Computed values

gaseous W(C6H6)(CO)2⁻ (doublet, anion of: (benzene)dicarbonyltungsten) was studied in ωB97X-D3(BJ), where its zero-point vibrational energy (ZPVE) equals 3.174 eV.
substitutional F at the O site in amorphous InGaZnO<sub>4</sub> (O site originally coordinated by Zn (1.97 Å) and three In (2.06, 2.20, 2.21 Å), E<sub>F</sub> at the CBM, referenced to ½F<sub>2</sub> and ½O<sub>2</sub>) was studied in HSE06 (relaxed in HSE06) (remark: a learned potential made the glass; not checked against measurements; one site in one model), where its energy required to form the defect in charge state +1 equals -0.32 eV.
Within DFT-LDA, rutile TiO2 with 1 Nd for Ti and 1 F for O in 8 formula units (lowest arrangement found, stress-free, space group P1, the ideal rutile cell's axes a ≤ b) (remark: the same calculation in PBEsol on the r2SCAN+rVV10 structure missed its lab check; the rutile cell is partly reconstructed) is found to have an a-axis high-frequency permittivity ε<sub>∞</sub> of 5.61, an optical dielectric constant along the b axis of 5.56 and a high-frequency relative permittivity parallel to the c axis of 6.38.
An In atom (bonded to 6 O; 2.61 Å from the defect) at interstitial H (charge -1; as a hydroxyl; nearest metals Zn at 2.4 Å, In at 2.6 Å, In at 2.8 Å, In at 2.9 Å and In at 3.1 Å) in amorphous In-Ga-Zn oxide (In:Ga:Zn = 5:1:6) was studied in r²SCAN (remark: such values missed their lab check, which had only other elements; a learned potential made the glass; metals trap two of the electrons, and in HSE06 such forms are almost never as stable as charge +1; includes a lasting rearrangement of the glass), where its ¹¹⁵In quadrupolar coupling constant C_Q equals -256 MHz and its electric-field-gradient (EFG) asymmetry η equals 0.54.
Within PBE0-D3(BJ)//ωB97X-D3(BJ), the formation of the CF<sub>3</sub>CHFCHF⁺/F⁻ ion pair in electron collisions with free CF<sub>3</sub>CHFCHF<sub>2</sub> molecules (parent molecule: 1,1,1,2,3,3-hexafluoropropane) (remark: not checked against measurements) is found to have a thermodynamic threshold (T = 0 K) of 10.61 eV.
the gas-phase ion-pair formation e⁻ + C5F10O → CF3CFC(O)CF3⁻ + CF3⁺ + e⁻ (parent molecule: perfluoro(3-methyl-2-butanone)) was studied in r2SCAN-D4//ωB97X-D3(BJ) (remark: not checked against measurements), where its thermodynamic threshold (T = 0 K) equals 8.98 eV.
Within optB88-vdW//r2SCAN+rVV10, the reaction MoCl5 → MoCl5* (between the inhibitors) at a full inhibitor layer of butanethiol (bound by BuSH → C4H9S* + ½ H2; 5.7 per nm²), less one molecule per cell, on pristine Ru(0001) (surface cell area 1.57 nm²) (remark: not checked against measurements; the adsorbed precursor is ionized, so this holds only at about one per cell; the inhibitors move aside, over an unknown barrier; the top may be a constrained point on the way into the layer) is found to have an activation barrier relative to the adsorbed state of 0.35 eV.
the process Si(O)H<sub>2</sub>(g) + e⁻ → Si(O)H(g) + H⁺(g) + 2e⁻ was studied in B2GP-PLYP-D3(BJ)//ωB97X-D3(BJ) (remark: not checked against measurements), where its thermodynamic threshold (T = 0 K) equals 17.01 eV.